First-principles data

Q: What does DFT-r2SCAN give for α-MoB2 (-0.5% [1-100] uniaxial strain)?
A: The density of states within about 0.2 eV of the Fermi level is 0.475 states/eV per atom, the mean Fermi velocity is 6.710 10⁵ m/s, the energy relative to the unstrained cell is 0.345 meV/atom and the uniaxial stress, positive in tension is -2.499 GPa.

Q: What does DFT (LDA) give for Zr3Pt4As4 [I-42m]?
A: The volume is 20 Å³ per atom.

Task: estimate the DFT-PBEsol result for Cd4Mg2SeTe5 [Cm].
Answer: volume 33 Å³ per atom

Task: estimate the rev-vdW-DF2 result for GeAt2 [P63mc].
Answer: calculated band gap 1.2 eV

Task: estimate the PET-OMat-S (machine-learned potential) result for La3HfN2 [I4/mmm].
Answer: formation energy -0.9 eV per atom

Q: What does rigid-ion Morse (force field) give for ordered Mg0.5Zn0.5O [P3m1] (-1.5% [11-20] uniaxial strain)?
A: The energy relative to the unstrained cell is 0.779 meV/atom and the uniaxial stress, positive in tension is -1.433 GPa.

Task: estimate the DD-r²SCANH result for SnMgSe2 [Pmc21].
Answer: calculated smallest direct gap 3.033 eV

Q: What does SevenNet-l3i5 (machine-learned potential) give for MnNi2Al3 [P4/mmm] (remark: not the ground state; without LO-TO splitting)?
A: The highest zone-center phonon frequency is 357 cm⁻¹.